{"compound": "(0001) face of beta-Si₃N₄ carrying 6.0 NH₂ sites and 6.0 NH sites per nm²", "system": "band of the antisymmetric N-H stretch of weakly hydrogen-bonded NH2 bonded to Si (the lower in wavenumber of 2 such; 2 modes per cell) at the reacting site after the step N-H* + HfI4 → N-HfI3* + HI, in-plane cell area of 1.5 nm²", "method": "DFT (PBEsol)", "remark": "such values missed their lab check in r2SCAN+rVV10; the product may have lower forms", "harmonic wavenumber (intensity-weighted mean) [cm-1]": 3477}
{"compound": "amorphous SiO2 with 4.1 OH per nm²", "system": "band of the antisymmetric Si-O stretch of OH bonded to Si (mixed with the bend of OH bonded to Si; one mode per cell) at the reacting site before the step O-H* + SiMe3Cl → O-SiMe3* + HCl, 1.5 nm² cell", "method": "r2SCAN+rVV10", "remark": "such values missed their lab check in r2SCAN+rVV10; one small patch, and a learned potential made the glass", "harmonic wavenumber [cm-1]": 1026, "harmonic wavenumber with D in place of H [cm-1]": 1006}
{"compound": "otherwise clean Si(001)-2×1, with its top layer of Ge", "system": "band of the symmetric Ge-Si stretch of SiH2 bonded to two Ge (one mode per cell) at the reacting site before the step SiH2* → SiH* + H* (bridging neighbouring atoms of two dimers in one row (Ge and Ge)), in-plane cell area of 2.4 nm²", "method": "rev-vdW-DF2", "remark": "less sure, as it couples to atoms that were held", "harmonic wavenumber [cm-1]": 298}
{"compound": "hydroxylated m-HfO₂(1̄11) surface (OH coverage: 2.3 nm⁻² terminal, 2.3 nm⁻² bridging)", "system": "band of the O-H stretch of hydrogen-bonded OH bonded to two Hf (the higher in wavenumber of 2 such; one mode per cell) at the reacting site after the step O-H* + MoOCl4 → O-MoOCl3* + HCl, in-plane cell area of 1.3 nm²", "method": "rev-vdW-DF2", "remark": "such values missed their lab check in r2SCAN+rVV10; other bonds also changed, which the equation doesn't show; the product may have lower forms", "harmonic wavenumber [cm-1]": 3227}